Crystal, Symmetry, Case, Theory, Remark, Mean electron effective mass [electron masses]
rhombohedral ScBiSTe2, R3m, "2D form, 1 ML", PBEsol, -, 0.15
AsPTe3, C2/m, "sheet, 3 layers", optB86b-vdW, -, 0.08
monoclinic Li3Ga2AlO6 (lithium gallium aluminum oxide), C2/m, -, PBE, -, 0.47
monoclinic Ga3Te2Se, Cm, -, PBE+D3(BJ), -, 0.21
K8SeS3, Pm-3m, -, PBEsol+D3, -, 0.34
rhombohedral InGa2AlS6 (indium gallium aluminum sulfide), R3, -, PBEsol, -, 0.11
monoclinic Mg2ZnCd5O8 (magnesium zinc cadmium oxide), Pm, -, WC, doubtful: the gap is so narrow that the bands may be inverted, 0.09
monoclinic Pb4SO3, Pm, -, PBE, -, 0.62
monoclinic Zn2CdSSe2, Cm, -, PBE, -, 0.10
rhombohedral ZnTlGaO4 (zinc thallium gallium oxide), R3m, -, PBE+D3(BJ), -, 0.13
Cu2InGaO4, P-3m1, -, PBEsol, -, 0.47
orthorhombic HfSnO4 (hafnium tin oxide), Pmma, -, AM05, -, 0.83
r-boron nitride, -, -, rev-vdW-DF2, -, 0.51
PtSnS2Se2, -, 2D form, LDA, -, 0.49
SnBiSbTe4, R3m, -, SCAN, doubtful: the gap is so narrow that the bands may be inverted, 0.12
beta-CdH2O2, -, -, LDA, -, 0.31